First-principles data

Crystal; Space group; System; Functional; Remark; Result
reaction Ir(cod)(Cp)* → Ir(cyclo[CCH2CH2CHCHCH2CH2CH])(Cp)* + H* on Ir(211) precovered with 7.7 O per nm²; -; 1.82 nm² cell, cod: 1,5-cyclooctadiene; RPBE//rev-vdW-DF2; "the barrier may be too high, as the path starts above the reactants' lowest state; the barrier may be too low, as DFT didn't follow the whole path; DFT didn't follow the whole path"; transition-state energy relative to the adsorbed reactant 2.03 eV
4H-CSi; No. 186; (Mg_Si + B_Si) complex, 4H, charge state -1, S = 1, kk configuration on the Si sublattice, approx. C1 symmetry; r2SCAN on HSE06 geometries; "such values missed their lab check; the ground state is unsure; not corrected for spin contamination; D's sign means little"; "DSS -2075 MHz; absolute value of the rhombic ZFS parameter E (spin-spin part) 646 MHz"
wurtzite GaN; P63mc; Li on Ga's site next to Sc on Ga's site, charge -1, spin 1/2, about C1 symmetry, nucleus: Ga with 4 N at 1.92 to 1.95 Å, 1.95 Å from the atom with the most spin; DD-PBE0 on HSE06 geometries; -; "CQ(⁶⁹Ga) 13.5 MHz; spin density integrated over the atom's Voronoi cell -0.003 electrons"
oxygen vacancy near the a-La₂O₃/a-HfO₂ interface; -; at a depth of 2.2 Å in amorphous HfO₂ from interface 2, 4-fold coordinated by Hf; hybrid DFT (HSE06); "one site in one model; the glass itself may hold the carrier; this method missed its lab check"; "thermodynamic charge-state transition energy (0/-2) measured from the valence band top of amorphous La₂O₃ 4.08 eV; EC − Et (0/-2, a-La₂O₃) 0.65 eV; thermodynamic charge-state transition energy (0/-2) measured from the valence band top of amorphous HfO₂ 4.82 eV; EC − Et (0/-2, a-HfO₂) 0.73 eV"
bare cubic TaN(100), distorted; -; "O atom (bonded to O, and to Ta of the surface; one of 2 alike) of intact adsorbed O3, coverage 0.65 per nm²"; PBEsol ΔSCF on r2SCAN+rVV10 geometries; "not checked against measurements; the thin slab distorts; the surface is metastable, as it has a lower form; the slab is probably too thin, so it may be 0.4 eV off; at best metastable, as a reacted form is lower"; O 1s XPS BE shift (ref. O bonded to O in O₃ gas, adsorbate-free surface WF added) -6.94 eV
gaseous IrCp(C4H6); -; name: (butadiene)(cyclopentadienyl)iridium; binary-encounter-Bethe (BEB) theory on G0W0 levels//ωB97X-D3(BJ); not checked against measurements; "total electron-impact ionization cross section at 50 eV 30.2 Å²; total electron-impact ionization cross section at 70 eV 31.3 Å²; total electron-impact ionization cross section at 100 eV 30.1 Å²; total electron-impact ionization cross section at 200 eV 23.5 Å²; total electron-impact ionization cross section at 500 eV 13.7 Å²; total electron-impact ionization cross section at 1000 eV 8.27 Å²"
loss of one H atom from adsorbed CH₃N to the Pt(111) surface, leaving CH₂N* and H*; -; -; harmonic transition-state theory on optB88-vdW//rev-vdW-DF2; the same calculation in rev-vdW-DF2 missed its lab check on barriers; "log10 of the forward rate constant in s⁻¹ at 200 °C 0.8; log10 of the forward rate constant in s⁻¹ at 300 °C 3.0; log10 of the forward rate constant in s⁻¹ at 400 °C 4.5; log₁₀(k_−1/s⁻¹), reverse step, per site with θ = 1 for each reacting adsorbate, T = 300 °C 4.9"
Al(CH₃)₂Cl* → Al(CH₃)₂* + Cl* on Al/Ni-terminated NiAl(110) with 3.0 (EtCp) per nm² already adsorbed; -; supercell area of 1.64 nm²; harmonic transition-state theory on RPBE//rev-vdW-DF2; "getting through the layer probably has a higher barrier; may be too fast, as any rise to the separated fragments isn't counted"; common logarithm of the reaction probability per surface collision from the gas phase at 300 °C, layer blocking not included -19.9
amorphous In-Zn-O with In:Zn = 1:5; -; O atom (of those within 4 Å) whose 1s level changes most at interstitial H (charge -1); HSE06 ΔSCF on r2SCAN geometries; "not checked against measurements; a learned potential made the glass; without the cell's charged background, about 0.2 eV higher per unit of positive charge; some sites aren't minima in HSE06; some sites include a lasting rearrangement of the glass; most sites probably have a lower form"; "O 1s ⟨ΔEb⟩ over 24 sites (zero at the mean O binding energy of the film without defects) -0.16 eV; O 1s BE shift vs. the defect-free film's O mean (lowest of 24 sites) -0.99 eV; ΔBE(O 1s) relative to the O mean in the defect-free film (max of 24 sites) 0.54 eV; O 1s core-level shift (CLS) from the mean O 1s binding energy of the defect-free film, averaged over the 3 sites with 1 In and 2 Zn nearest neighbours -0.69 eV; O 1s core-level shift (CLS) from the mean O 1s binding energy of the defect-free film, averaged over the 8 sites with 1 In and 3 Zn nearest neighbours -0.06 eV; mean O 1s binding energy of the 7 sites bound to 4 Zn minus that of all O atoms in the defect-free film -0.18 eV"
amorphous Ga-Zn-O with Ga:Zn = 5:1; -; "O atom (bonded to 2 Ga and 1 Zn; 3.74 Å from the defect) at interstitial H (charge -1; as a hydroxyl; nearest metals Ga at 2.2 Å, Zn at 2.5 Å, Ga at 2.5 Å, Ga at 2.7 Å and Ga at 3.1 Å)"; LAK on r2SCAN geometries; "such values missed their lab check; a learned potential made the glass; metals trap two of the electrons; includes a lasting rearrangement of the glass"; ¹⁷O quadrupole coupling C_Q (eQV_zz/h) -4.58 MHz
monoclinic (P21/c) HfO2 with Sr on 6.25% of the cation sites and W on 6.25% of the cation sites; -; stress-free, one quasi-random Hf28Sr2W2O64 cell; r2SCAN+rVV10; -; "average effective coordination number of Sr 6.7; mean interatomic distance from Sr to its bonded neighbors 2.365 angstrom; average effective coordination number of Hf 6.6; mean interatomic distance from Hf to its bonded neighbors 2.125 angstrom; average effective coordination number of W 6.2; mean interatomic distance from W to its bonded neighbors 1.969 angstrom"
amorphous InGaZnO4 of low density (4.75 g/cm³); -; "Ga atom (bonded to 4 O; to 5 O without the defect; 2.52 Å from the defect) at an O vacancy (charge +2; the missing O was bonded to 2 Ga and 2 Zn; nearest metals Ga at 1.7 Å, Zn at 2.1 Å, Ga at 2.5 Å, Zn at 2.7 Å and Ga at 3.1 Å)"; DFT (r2SCAN); "such values missed their lab check; a learned potential made the glass; includes a lasting rearrangement of the glass"; "⁷¹Ga C_Q -8.3 MHz; EFG asymmetry parameter η 0.86"
monoclinic ZrO2; P21/c; Sc on Zr's site, in its lowest form at each charge; DD-r2SCAN; not checked against measurements; "Ω_rel for q = -1 with EF at the valence-band maximum 0.7 Å3; ΔV_rel (q = -1, EF = EC) 0.4 Å3; change in formation energy per unit tensile biaxial strain in the (001) plane for charge state -1 with the Fermi level at the valence band maximum -26 meV/%; dE_f/dε (uniaxial stress ∥ [100], tensile ε > 0, q = -1, EF = E_VBM) -42 meV/%"
polar orthorhombic (Pca21) ZrO2 with La on 6.25% of the cation sites and compensating vacancies on 1.56% of the O sites; -; (111) film at +2% biaxial strain, one quasi-random Zr30La2O63 cell, uniform polarization reversal through the tetragonal structure; HSE06 on r2SCAN+rVV10 geometries; "not checked against measurements; the tetragonal structure is distorted"; ferroelectric switching energy barrier 29.9 meV per formula unit
amorphous multicomponent oxide with In, Ga and Zn cations in a mole ratio of 3:2:1; -; "O atom (bonded to 1 In, 1 Ga and 2 Zn; 3.67 Å from the defect) at interstitial H (charge +1; as a hydroxyl; nearest metals Ga at 2.2 Å, Ga at 2.4 Å, Zn at 2.5 Å, In at 3.0 Å and In at 3.0 Å)"; DFT (r2SCAN); "such values missed their lab check; a learned potential made the glass; the sign means little, as η is near 1"; "¹⁷O quadrupole coupling C_Q (eQV_zz/h) 2.17 MHz; EFG asymmetry parameter η 0.90"
amorphous SiO₂ with a surface OH density of 4.1 nm⁻²; -; "band of the Ru-C stretch of CH bonded to two C and Ru (the lower in wavenumber of 2 such; one mode per cell) at the reacting site before the step O-H* + O-Ru(EtCp)* → (O)2Ru* + EtCpH (earlier: Ru(EtCp)(dmpd) binds at O-H and loses dmpd as Hdmpd; dmpd = 2,4-dimethylpentadienyl), 1.5 nm² surface cell"; rev-vdW-DF2; one small patch, and a learned potential made the glass; mean length of the bonds involved in the stretch 2.128 angstrom
amorphous multicomponent oxide with In, Ga and Zn cations in a mole ratio of 1:3:6; -; "O atom (bonded to 1 Ga and 3 Zn; to 1 Ga and 2 Zn without the defect; 3.19 Å from the defect) at interstitial H (charge +1; as a hydroxyl; nearest metals Zn at 2.4 Å, Zn at 2.4 Å, Zn at 2.6 Å, Ga at 2.8 Å and Zn at 2.8 Å)"; DFT (r2SCAN); "not checked against measurements; a learned potential made the glass; includes a lasting rearrangement of the glass; without the cell's charged background, about 0.2 eV higher per unit of positive charge; with the core hole its sign may differ"; "initial-state O 1s core-level binding energy shift relative to the O average in the defect-free film -0.30 eV; O 1s BE shift (initial state only, same atom, defective minus pristine) 0.18 eV"
cubic GaSb; -; Cr_Ga center, lowest-energy configuration for each charge state; DD-r2SCAN; not checked against measurements; "relaxation volume of the defect with charge 0 2.3 Å3; minimum dE_f/dε over defect orientations for biaxial tensile strain in the (001) plane, charge state 0 -41 meV/%; (dE_f/dε_∥)_max over orientations, (001) biaxial strain, tension positive, q = 0 7 meV/%; strain derivative of the defect formation energy for uniaxial stress along [110] (tensile strain positive), charge state 0, minimum over defect orientations -55 meV/%; highest slope of formation energy vs. tensile strain among defect orientations, uniaxial stress along [110], charge 0 15 meV/%"
monoclinic Ga₂O₃; -; (Ti_Ga + Li_Ga) complex, charge +1, spin 1, on the Ga site with 4 O at a mean 1.84 Å and the Ga site with 6 O at a mean 2.00 Å, about C1 symmetry, nucleus: Ga with 4 O at 1.82 to 1.89 Å, 4.73 Å from the atom with the most spin; DD-PBE0 on HSE06 geometries; -; "CQ(⁶⁹Ga) 21.9 MHz; spin density integrated over the atom's Voronoi cell -0.006 electrons"
InN (P63mc) with O on 1.39% of the N sites (4.5×10²⁰ cm⁻³); -; periodic array of neutral dopants, at the undoped r2SCAN lattice, no spin-orbit coupling; LAK on r2SCAN geometries; not checked against measurements; "rigid-band EF − E_CBM of the pure host at equal electron concentration 1.178 eV; DOS(EF) of the pristine host under equivalent rigid-band electron doping 1e+21 per eV per cm³"
Ni on W's site beside a vacancy of Se in free-standing monolayer 2H-WSe2; -; -; rev-vdW-DF2; not checked against measurements; binding energy (isolated defects minus complex) for neutral pair from neutral constituents 1.46 eV
clean (100)-oriented MgO surface; -; "surface O atom (bonded to 4 Mg, and to C of the adsorbate; 0.3 Å above the adsorbate-free surface's top heavy atom) beside intact adsorbed hexafluorobutadiene, surface coverage 0.71 nm⁻²"; r2SCAN ΔSCF on r2SCAN+rVV10 geometries; "its lab check passed, but had no case like this; at best metastable, as a reacted form is lower"; "binding energy Eb of the oxygen 1s level with respect to the vacuum level of the surface without adsorbates (calibrated to one measured line) 537.11 eV; EB(O 1s) − EB(substrate O 1s) 3.24 eV; initial-state part of BE(O 1s) − BE(substrate O 1s) 2.78 eV; ΔBE_final(O 1s) vs. substrate peak 0.46 eV"
a bilayer of PtSSe (Se-Pt-S from the bottom) on GaS in AbbA CbA stacking; -; sites lettered from the bottom, anions in capitals, strained to a common lattice; r2SCAN+rVV10; not checked against measurements; "relative stacking energy (AbbA BaC set to zero) 5.49 meV per unit cell; spacing of the atomic planes bounding the van der Waals gap 3.207 angstrom; electrostatic potential jump from the vacuum below to the vacuum above -851.4 mV; rigid-layer shear (C) mode frequency 14.3 cm⁻¹; interlayer breathing mode of rigid layers 25.2 cm⁻¹; sheet density of electrons donated by the lower layer to the upper layer 3.09 ×10¹² cm⁻²"
gaseous ZnCl(O2CH); -; name: chloro(formato)zinc; binary-encounter-Bethe (BEB) theory on Hartree-Fock orbitals with an ωB97M-V threshold; not checked against measurements; "total electron-impact ionization cross section at 12 eV 0.0618 Å²; total electron-impact ionization cross section at 15 eV 0.869 Å²"
Zn_Hf defect near the interface between amorphous HfO₂ and the amorphous InGa₃Zn₂O₈ beneath it; -; at a depth of 2.5 Å in amorphous HfO₂ from interface 2, 6-fold coordinated by O; HISS; "one site in one model; includes a wider rearrangement of the stack; involves a charge at which the stack's own anions bond to each other; not converged with the cell's size; the same calculation in HSE06 missed its lab check"; "thermodynamic charge-state transition energy (+2/0) measured from the valence band top of amorphous InGa₃Zn₂O₈ 1.75 eV; thermodynamic charge-state transition energy (0/-2) measured from the valence band top of amorphous InGa₃Zn₂O₈ 2.25 eV"
amorphous Nb2O5; -; reaction Nb-O + HF → Nb-F + H-O of one molecule with one Nb-O bond, at one 2 Å bond picked as typical, with the attacked Nb bonded to 6 O, and the leaving O to 2 Nb at an angle of 163° to the bond; transition-state theory on r2SCAN+rVV10; "not checked against measurements; a learned potential made the glass; other bonds change too; may be several orders of magnitude too high; the search is unsure in glasses with a metal; the attacked bond doesn't fully break; no tunnelling or back reaction"; log10(r/s⁻¹) for the per-bond rate r at 25 °C and an equilibrium gas pressure of 1 bar -4.5
O vacancy with added F near the interface of nitrided SiO2 on the polar faces of 4H-SiC; -; nitrided SiO₂/4H-SiC(0001) Si-face interface 1, 0.9 Å into the amorphous SiO₂; hybrid DFT (HSE06); "one site in one model; not checked against measurements"; "binding energy (positive if bound) relative to interstitial F 5.3 Å into the amorphous SiO2 (Fermi level at the VBM of 4H-SiC) 5.05 eV; binding energy (positive if bound) relative to interstitial F 5.3 Å into the amorphous SiO2 (Fermi level at mid-gap of 4H-SiC) 2.40 eV; binding energy (positive if bound) relative to interstitial F 5.3 Å into the amorphous SiO2 (Fermi level at the CBM of 4H-SiC) 0.44 eV"
C_O-H complex near the a-Al₂O₃/a-InGaZnO₄ interface; -; at a depth of 0.1 Å in amorphous InGaZnO₄ from interface 2; DFT (r2SCAN); "one site in one model; one charge is only metastable; the glass itself may hold the carrier; its depth differs with its charge; the same calculation in HSE06 missed its lab check"; thermodynamic charge-state transition energy (0/-1) measured from the valence band top of amorphous InGaZnO₄ 1.62 eV
hexagonal Al₃Ir; No. 194; isolated [0001] nanowire with a diameter of 0.45 nm, made, 8-atom Al₆Ir₂ repeat unit; DFT (r2SCAN); "this method missed its lab check on elements' work functions; partly reconstructed from the ideal cut; magnetic here, unlike the bulk, perhaps spuriously"; electron work function 4.19 eV
amorphous In-Ga-Zn oxide (In:Ga:Zn = 2:1:3); -; "O atom (bonded to 2 In and 1 Zn; 3.29 Å from the defect) at an O vacancy holding two H (charge +2; as one H on metal and a hydroxyl; the missing O was bonded to 4 In; nearest metals In at 2.2 Å, In at 2.2 Å, In at 2.5 Å, Zn at 3.0 Å and In at 3.1 Å)"; DFT (r2SCAN); "such values missed their lab check; a learned potential made the glass; includes a lasting rearrangement of the glass"; "¹⁷O quadrupole coupling C_Q (eQV_zz/h) 4.65 MHz; EFG asymmetry parameter η 0.60"
Ge-I; -; W_Ge center, N↑ − N↓ equivalent to 2 μB at q = 0 and 1 μB at q = -1; hybrid DFT (HSE06); "the spin is unsure; such values missed their lab check"; PL band width W(0 K) for hole capture by the -1 state 0.08 eV
hexagonal SiC (4H, P6₃mc) with 3.0×10²¹ O atoms/cm³ occupying 6.25% of the C positions; -; q = 0 dopants repeated periodically, hexagonal site bonded to 4 Si, r2SCAN lattice constants of the undoped host, Cₛ site symmetry, spin-orbit omitted; TASK on r2SCAN geometries; "not checked against measurements; the structure may be peculiar to so small a cell; another form is close in energy, and other methods may prefer it; the conduction band edge is ill-defined"; "shift on doping of the fourth-lowest level into which the conduction band edge splits 0.562 eV; spectral-weight fraction of the fourth-lowest CBM-derived level 8 %; shift on doping of the fifth-lowest level into which the conduction band edge splits 0.671 eV; spectral weight of the fifth-lowest level into which the conduction band edge splits 9 %"